Computed values

orthorhombic ZrMnO₃ in #73 by PBEsol+DMFT at 600 K, paramagnetic -> largest instantaneous local moment along one axis by DMFT 4.86 μB, paramagnet's largest lasting local moment along one axis by DMFT 4.84 μB, gap of the paramagnet by DMFT 3.3 eV
tetragonal AlCoMg₃₀O₃₂ in #123 by PBEsol+DMFT at 600 K, paramagnetic -> largest instantaneous local moment along one axis by DMFT 1.98 μB, paramagnet's largest lasting local moment along one axis by DMFT 1.95 μB, gap of the paramagnet by DMFT 3.8 eV
rhombohedral RuCa₄O₆ in #167 by PBEsol+DMFT at 600 K, paramagnetic -> largest instantaneous local moment along one axis by DMFT 2.04 μB, paramagnet's largest lasting local moment along one axis by DMFT 1.67 μB, paramagnet's gap by DMFT 0.5 eV
monoclinic V₄HfO₆ in #5 by PBEsol+DMFT at 600 K, paramagnetic -> largest instantaneous local moment along one axis by DMFT 2.94 μB, paramagnet's largest lasting local moment along one axis by DMFT 2.85 μB, gap of the paramagnet by DMFT 2.2 eV
cubic NbCa₆O₈ in #225 by r2SCAN+DMFT at 600 K, paramagnetic -> largest instantaneous local moment along one axis by DMFT 1.46 μB, paramagnet's largest lasting local moment along one axis by DMFT 0.87 μB
monoclinic Ni₂Mg₅NaO₈ in #12 by r2SCAN+DMFT at 600 K, paramagnetic -> largest instantaneous local moment along one axis by DMFT 1.91 μB, paramagnet's largest lasting local moment along one axis by DMFT 1.88 μB
cubic Rh₂CoO₄ in #227 by PBEsol+DMFT at 600 K, paramagnetic -> largest instantaneous local moment along one axis by DMFT 2.89 μB, paramagnet's largest lasting local moment along one axis by DMFT 2.86 μB, gap of the paramagnet by DMFT 2.2 eV
tetragonal NiMg₇O₈ in #123 by r2SCAN+DMFT at 600 K, paramagnetic -> largest instantaneous local moment along one axis by DMFT 1.91 μB, paramagnet's largest lasting local moment along one axis by DMFT 1.88 μB, gap of the paramagnet by DMFT 5.4 eV
triclinic SnRhIn₆Cu₈O₁₆ in #2 by PBEsol+DMFT at 600 K, paramagnetic -> largest instantaneous local moment along one axis by DMFT 1.19 μB, paramagnet's largest lasting local moment along one axis by DMFT 0.90 μB, paramagnet's gap by DMFT 0.6 eV
Ca3ZnCoO6 in Cmcm by PBEsol+DMFT at 600 K, paramagnetic -> largest instantaneous local moment along one axis by DMFT 2.99 μB, paramagnet's largest lasting local moment along one axis by DMFT 2.80 μB, gap of the paramagnet by DMFT 0.0 eV
tetragonal MnPb₂O₄ in #114 by PBEsol+DMFT at 600 K, paramagnetic -> largest instantaneous local moment along one axis by DMFT 3.15 μB, paramagnet's largest lasting local moment along one axis by DMFT 2.95 μB, gap of the paramagnet by DMFT 2.0 eV